First-principles data

free-standing (10-10) film of 3 cation layers cut from hexagonal (P-3m1) La2O3, indexed with a = 3.9 Å, b = 3.9 Å, c = 6.1 Å, no adsorbates
functional: one-shot HSE06 on r²SCAN+rVV10 orbitals and geometries
remark: not checked against measurements; the k-mesh can miss a band edge
electron affinity from the bulk CBM, averaged over both surfaces: 0.76 eV

a free-standing (111) film of 4 cation layers cut from polar orthorhombic (Pca21) Hf0.5Zr0.5O2, polar axis c, Hf and Zr in alternate planes, with 1 × (F⁻ added on the positive face and O replaced by F on the negative face) per 45 Å² cell
functional: one-shot HSE06 on r²SCAN+rVV10 orbitals and geometries
remark: not checked against measurements; the k-mesh can miss a band edge
electron affinity from the bulk CBM at the positive polar surface: 2.60 eV
bulk-referenced electron affinity (negative polarization face): 2.22 eV

unsupported (100) nanosheet comprising 6 cationic layers of m-HfO<sub>2</sub> (P21/c), 2 × (O → NH) per face per cell, cell area 27 Å²
functional: HSE06 on r²SCAN+rVV10 geometries
remark: not checked against measurements; sensitive to the arrangement of H; the k-mesh can miss a band edge
electron affinity from the bulk CBM, averaged over both surfaces: 1.17 eV

unsupported (010) nanosheet comprising 6 cationic layers of m-ZrO<sub>2</sub> (P21/c), -3% equibiaxial strain, adsorbate-free
functional: one-shot HSE06 on r²SCAN+rVV10 orbitals and geometries
remark: not checked against measurements; the k-mesh can miss a band edge
electron affinity from the bulk CBM, averaged over both surfaces: 3.58 eV

unsupported ultrathin film of rutile-phase TiO<sub>2</sub> (P42/mnm) consisting of 6 cation planes parallel to (100), (2×2) cell, 3 HCl(ads)/54 Å² on each side
functional: one-shot HSE06 on r²SCAN+rVV10 orbitals and geometries
remark: not checked against measurements; sensitive to the arrangement of H; one-shot gaps come out too wide in this compound; the k-mesh can miss a band edge
electron affinity (EA) from the bulk conduction band minimum, higher-vacuum-level face: 5.02 eV
bulk-referenced electron affinity (lower-vacuum-level side): 4.95 eV